{"formula": "bare Co(0001)", "case": "surface Co atom (bonded to 9 Co, and to Al of the adsorbate; 0.1 Å below the adsorbate-free surface's top heavy atom; one of 2 alike) beside the adsorbed product of the step AlCl3 → AlCl2* + Cl*, coverage 1.19 per nm²", "xc": "r2SCAN ΔSCF on r2SCAN+rVV10 geometries", "remark": "its lab check passed, but had no case like this; its calibration, in a metal, may not carry over; the product may have lower forms; about the mean of a spin-split line", "core-level Co 2p3/2 binding energy (from the Fermi level, calibrated to one measured line) [eV]": 778.39}